DFT-PBEsol gives BaGeAs2 (110) in I-42d (7.9 Å film) an electron affinity of 3.29 eV. HISS gives the (10-10) surface of Li2ZrF6 in P-31m (12.9 Å film) an electron affinity of 1.16 eV. hybrid DFT (HSE06) predicts that Ag2ZrCl6 (0001) in R-3 (17.5 Å film) has an electron affinity of 4.13 eV. DFT-PBEsol predicts that YF3 (0001) in P-3c1 (6.9 Å film) has an electron affinity of 1.56 eV. DFT (r2SCAN) gives ordered InAs0.4Sb0.6 (010) in Cm (9.0 Å film) an electron affinity of 3.82 eV. vdW-DF-C09 predicts that a sheet of MoReS4 in Cm (2 layers) has an electron affinity of 4.59 eV. rVV10 gives an atomically thin sheet of AsNbO4 in P-1 (1 layer) an electron affinity of 3.56 eV. DFT (r2SCAN) gives RuSeTe (100) in P21/c (12.3 Å film) an electron affinity of 4.06 eV. HSE12s predicts that BeZn2Se2Te (11-20) in P3m1 (4.0 Å film) has an electron affinity of 2.78 eV. DFT (r2SCAN) gives a sheet of ScSe2 an electron affinity of 4.42 eV. DFT (LDA) predicts that Cs2GeCl5Br (100) in I4mm (3.7 Å film) has an electron affinity of 4.20 eV. DFT (r2SCAN) predicts that BeCu2Br4 (100) in I-42m (11.2 Å film) has an electron affinity of 3.12 eV. hybrid DFT (HSE06) gives SrAuAs (11-20) in P-6m2 (8.8 Å film) (remark: doubtful: this k-mesh is coarse for a metal) an electron affinity of 3.18 eV. HSE12 gives NaNiO2 (100) in Pmmn (4.2 Å film) (remark: doubtful: this k-mesh is coarse for a metal) an electron affinity of 3.17 eV. TASK gives BaScTe3 (110) in C2/m (11.0 Å film) an electron affinity of 2.37 eV. DFT (r2SCAN) predicts that a slab cut parallel to the (010) plane of ScBiS2 (about 7 Å thick ({11-20} on the underlying hexagonal axes), with La for the outermost Sc) (remark: doubtful: the cells may differ in a second way, such as a distortion that only some of them made, so their differences needn't come from the stated change) has an electron affinity of 2.62 eV. DFT-PBEsol predicts that the (010) surface of AgCdInSe3 in Cm (8.5 Å film) has an electron affinity of 4.44 eV. HISS predicts that KLiCu2Cl4 (001) in I222 (4.0 Å film) has an electron affinity of 2.00 eV. rVV10 predicts that a sheet of BiSb2GaTe6 in P1 (1 layer) has an electron affinity of 4.68 eV. HISS gives a slab cut parallel to the (010) plane of CaZrO3 (about 10 Å thick (on the ordered crystal's own axes), with Mg for the outermost Ca) an electron affinity of 1.86 eV. PBEsol+U gives an atomically thin sheet of Mn2NiO8 an electron affinity of 6.55 eV. DFT-PBEsol predicts that the (101) surface of ThNCl in P4/nmm (10.5 Å film) has an electron affinity of 2.05 eV. When ZnO (wurtzite, P63mc) is measured, the electron affinity is 4.35 eV. r2SCAN+D3(BJ)-ATM predicts that ZnO (100) in Pnma (8.5 Å film) has an electron affinity of 4.46 eV. HISS gives FrVTe2 (001) in C2/c (5.6 Å film) (remark: doubtful: this k-mesh is coarse for a metal) an electron affinity of 3.95 eV.